First-principles data

amorphous In-Ga-Zn oxide (In:Ga:Zn = 4:1:1), In atom (with a share of the trapped electrons; neighbours O at 2.04, 2.10, 2.29 and 2.36 Å; nearest metal In at 2.66 Å; 2.27 Å from the defect) at an O vacancy (charge 0; the missing O was bonded to 3 In; nearest metals In at 1.5 Å, In at 2.3 Å, In at 2.8 Å, In at 3.8 Å and In at 3.9 Å); DFT (r2SCAN) (remark: a learned potential made the glass; includes a lasting rearrangement of the glass); excess s-electron population in the atomic sphere over that of the same atom in the absence of the defect: 0.10